First-principles data

wurtzite AlN [#186], C_{N}-Hf_{Al} associate, charge -1, spin 1/2, about Cs symmetry, nucleus: Al with 1 C at 1.90 Å and 3 N at 1.90 to 1.91 Å, 3.22 Å from the atom with the most spin by PBEsol on HSE06 geometries → ²⁷Al CQ -6.41 MHz, Voronoi atomic spin population ρ 0.006 electrons
θ-Al2O3 [#12], Mg_{Al}, charge 0, spin 1/2, on the Al site with 6 O at a mean 1.93 Å, about C1 symmetry, nucleus: Al with 4 O at 1.73 to 1.83 Å, 1.83 Å from the atom with the most spin by HSE06 (remark: HSE06, which gave the structure, may spread the hole too far) → ²⁷Al CQ 10.3 MHz, EFG asymmetry (Vxx − Vyy)/Vzz 0.38, Voronoi atomic spin population ρ -0.004 electrons, s-orbital spin population in the atom's PAW sphere -0.003 electrons, p contribution to the site's PAW-sphere spin magnetisation -0.005 electrons, Nd↑ − Nd↓ in the atom's PAW sphere 0.001 electrons